* AsAuBa₂ (Fm3̄m, No. 225): RPA@r2SCAN formation energy -1.10 eV per atom